{"formula": "Ti3Ag4", "sg": "I4/mmm, #139", "case": "neutral silver-site vacancy (next to 9 Ag and 5 Ti), supercell of 35 atoms, under silver-rich conditions", "xc": "DFT-r2SCAN", "formation enthalpy [eV]": 1.0}
{"formula": "MnRh2Ga", "sg": "Fm-3m, #225", "xc": "DFT-PBEsol", "density of electronic states g(E) within roughly 0.4 eV on either side of the Fermi level [states/eV per atom]": 0.592, "near-EF spin polarization [%]": 78.78, "largest local spin magnetic moment μ_spin [Bohr magnetons]": 3.407}
{"formula": "ScNi2P2", "sg": "I4/mmm", "case": "neutral Sc-on-Ni antisite, 25-atom cell, from the pure elements", "xc": "vdW-DF2", "remark": "doubtful: it includes the strain energy of another functional's geometry", "formation enthalpy [eV]": 2.2}
{"formula": "Heusler TiCo2Al", "sg": "Fm-3m, #225", "case": "indium on the aluminum site, 1 in every 8 substituted", "xc": "DFT-r2SCAN", "density of electronic states g(E) within roughly 0.4 eV on either side of the Fermi level [states/eV per atom]": 0.368, "near-EF spin polarization [%]": 73.46, "net spin magnetization integrated over the cell [Bohr magnetons]": 8.001, "largest local spin magnetic moment μ_spin [Bohr magnetons]": 0.920}